- ScSb$_{3}$Te$_{6}$ (space group R-3m): r2SCAN r2SCAN electron-phonon coupling constant λ at a doping of 0.05 electrons per atom 0.31, logarithmic average phonon frequency ω$_{log}$ at a doping of 0.05 electrons per atom in r2SCAN 9.7 meV, anisotropic T$_{c}$ at a doping of 0.05 electrons per atom (r2SCAN) 0.0 K, superconducting critical temperature T$_{c}$ with 0.05 added electrons per atom in r2SCAN 0.0 K
- Ca$_{3}$SiO (space group Pnma): r2SCAN r2SCAN electron-phonon coupling constant λ at a doping of 0.05 electrons per atom 0.17, logarithmic average phonon frequency ω$_{log}$ at a doping of 0.05 electrons per atom in r2SCAN 19.6 meV, anisotropic T$_{c}$ at a doping of 0.05 electrons per atom (r2SCAN) 0.0 K, superconducting critical temperature T$_{c}$ with 0.05 added electrons per atom in r2SCAN 0.0 K
- BaCaTaN$_{3}$ (space group C2/c): r2SCAN r2SCAN electron-phonon coupling constant λ at a doping of 0.05 electrons per atom 0.87, logarithmic average phonon frequency ω$_{log}$ at a doping of 0.05 electrons per atom in r2SCAN 22.6 meV, anisotropic T$_{c}$ at a doping of 0.05 electrons per atom (r2SCAN) 16.9 K, superconducting critical temperature T$_{c}$ with 0.05 added electrons per atom in r2SCAN 13.7 K